- InGaSe2 (P-3m1), sheet, 1 layer: hybrid DFT (HSE06) calculated band gap 2.51 eV
- CsI$_3$(001) slab (Pnma), 10.1 Å slab: DFT (PBEsol) electron affinity 4.04 eV
- MoO$_2$Br$_2$, Cl replacing O (site 2 of 2) in a sheet, with 25% chlorine: DFT (PBE) electron affinity 5.62 eV
- CuAg$_3$O$_2$ (Ibam): DFT (PBE) volume 15.1 Å³ per atom
- Li2AgP (P63/mmc), (0001) surface, 11.4 Å film: PET-OMat-S (machine-learned potential) surface energy 0.44 J/m²
- CrFeAs (P4/nmm), (100) surface, 5.4 Å film: DFT (PBEsol) (remark: doubtful) mean distance to the nearest neighbour 2.374 Å, distance between the film's outermost nuclei 3.922 Å, shortest distance between two atoms 2.344 Å
- TaTi$_3$Si$_4$ (Pmmm), As replacing Si (site 2 of 2), with 25% arsenic: DFT (PBEsol) lattice constant a 3.551 Å, lattice constant b 4.569 Å, lattice constant c 7.386 Å, mean distance from the doped site to its 12 nearest neighbours 2.806 Å, change in volume per atom 3.414 %
- SnSi$_5$C$_6$ (Cm): rSCAN calculated widest gap near the Fermi level 2.396 eV, calculated gap between filled and empty levels 2.396 eV